Computed values

## InAs3O9 [Cc, no. 9]
DFT-r2SCAN results
C46: 0.3 GPa

## Zn3Al2S6 [R3, no. 146]
DFT-r2SCAN results
C15: -0.1 GPa

## MgInAlTe4 [I-4, no. 82]
r²SCAN+rVV10 and r²SCAN results
C16: 1.5 GPa

## Sr3CaHf4O12 [Pm, no. 6]
DFT-r2SCAN results
C44: 99.4 GPa
C55: 105 GPa
C66: 92.8 GPa
C15: -2.1 GPa
C25: -3.2 GPa
C35: -5.1 GPa

## ZnAl2Se4 [I-4, no. 82]
DFT-r2SCAN results
C16: 0.8 GPa

## BaZn2(BO3)2 [P2_12_12_1, no. 19]
DFT-r2SCAN results
C44: 34.6 GPa
C55: 24.8 GPa
C66: 23.3 GPa

## Mg4P6ON12 [I-43m, no. 217]
DFT-r2SCAN results
C11: 249 GPa
C12: 108 GPa
C44: 101 GPa

## beta-La2WO6 [P2_12_12_1, no. 19]
DFT-r2SCAN results
C11: 226 GPa
C12: 96.9 GPa
C13: 98.8 GPa
C22: 157 GPa
C23: 96.8 GPa
C33: 223 GPa

## Cu2CdSiSeS3 [Cm, no. 8]
DFT-r2SCAN results
C46: -0.4 GPa

## CaSb2F12 [C2, no. 5]
r²SCAN+rVV10 and r²SCAN results
C46: -4.7 GPa

## AlAs3O9 [Cc, no. 9]
DFT-r2SCAN results
C46: 2.7 GPa

## ZnInGaTe2Se2 [C2]
r²SCAN+rVV10 and r²SCAN results
C46: 0.5 GPa

## GaAlTeO6 [P4_2nm, no. 102]
DFT-r2SCAN results
C11: 305 GPa
C12: 174 GPa
C13: 144 GPa
C33: 488 GPa
C44: 134 GPa
C66: 217 GPa

## MgIn2Te2Se2 [C2, no. 5]
r²SCAN+rVV10 and r²SCAN results
C11: 67.1 GPa
C12: 26.4 GPa
C13: 10.7 GPa
C22: 40.6 GPa
C23: 23.6 GPa
C33: 44.6 GPa

## AgInTeS [Cc, no. 9]
r²SCAN+rVV10 and r²SCAN results
C11: 68.6 GPa
C12: 34.9 GPa
C13: 44.1 GPa
C22: 73.2 GPa
C23: 47.3 GPa
C33: 60.9 GPa

## Cd3Te2S [P3m1, no. 156]
r²SCAN+rVV10 and r²SCAN results
C11: 69.8 GPa
C12: 36.4 GPa
C13: 33.6 GPa
C33: 77.0 GPa
C44: 11.6 GPa
C14: -5.9 GPa

## CaBr2·6H2O [P321]
r²SCAN+rVV10 and r²SCAN results
C11: 46.2 GPa
C12: 28.1 GPa
C13: 13.0 GPa
C33: 38.5 GPa
C44: 12.3 GPa
C14: 0.5 GPa

## Al2Se3 [Cc, no. 9]
r²SCAN+rVV10 and r²SCAN results
C11: 74.6 GPa
C12: 21.9 GPa
C13: 17.0 GPa
C22: 66.0 GPa
C23: 14.8 GPa
C33: 98.4 GPa

## FeSb3(PO4)6 [R3, no. 146]
r²SCAN+U and HSE06 results
C15: 3.2 GPa

## Zr2FePtSb2 [I-42d, no. 122]
DFT-r2SCAN results
C11: 249 GPa
C12: 99.0 GPa
C13: 91.8 GPa
C33: 255 GPa
C44: 70.3 GPa
C66: 65.7 GPa

## Ga2SiS [I-42d, no. 122]
DFT-r2SCAN results
C11: 104 GPa
C12: 54.7 GPa
C13: 48.3 GPa
C33: 110 GPa
C44: 51.4 GPa
C66: 56.2 GPa

## BaGa2O4 [Cmc21]
DFT-r2SCAN results
C11: 111 GPa
C12: 51.2 GPa
C13: 37.0 GPa
C22: 161 GPa
C23: 77.4 GPa
C33: 140 GPa

## Zr3Ni4Sb2As2 [I-42m, no. 121]
DFT-r2SCAN results
C11: 223 GPa
C12: 69.2 GPa
C13: 77.0 GPa
C33: 207 GPa
C44: 63.7 GPa
C66: 67.1 GPa

## La5InTe8 [I-4, no. 82]
r²SCAN+rVV10 and r²SCAN results
C16: 4.0 GPa

## BaBi2Ga2O7 [C2, no. 5]
DFT-r2SCAN results
C11: 105 GPa
C12: 49.7 GPa
C13: 23.9 GPa
C22: 75.8 GPa
C23: 11.1 GPa
C33: 49.0 GPa

## CsCrP2S7 [C2]
r²SCAN and HSE06 results
C44: 1.8 GPa
C55: 7.0 GPa
C66: 22.7 GPa
C15: -0.3 GPa
C25: -2.5 GPa
C35: 0.4 GPa

## KP [P2_12_12_1, no. 19]
r²SCAN+rVV10 and r²SCAN results
C11: 52.6 GPa
C12: 14.1 GPa
C13: 16.1 GPa
C22: 38.8 GPa
C23: 11.2 GPa
C33: 38.0 GPa

## Sr3FeSbO7 [I4mm]
r²SCAN+U and HSE06 results
C11: 259 GPa
C12: 70.2 GPa
C13: 75.1 GPa
C33: 151 GPa
C44: 62.1 GPa
C66: 83.3 GPa

## MgAl2Se4 [I-4]
r²SCAN+rVV10 and r²SCAN results
C16: 1.9 GPa

## In2AlF9 [P321, no. 150]
DFT-r2SCAN results
C11: 102 GPa
C12: 9.5 GPa
C13: 67.3 GPa
C33: 130 GPa
C44: 81.0 GPa
C14: -41.0 GPa

## Ba2Ag2TeSeF2 [P4mm, no. 99]
DFT-r2SCAN results
C11: 93.1 GPa
C12: 26.4 GPa
C13: 39.5 GPa
C33: 55.1 GPa
C44: 25.2 GPa
C66: 18.3 GPa

## KCoPO4·H2O [Pc, no. 7]
r²SCAN+U and HSE06 results
C44: 14.5 GPa
C55: 23.5 GPa
C66: 29.2 GPa
C15: -10.1 GPa
C25: -0.6 GPa
C35: -0.7 GPa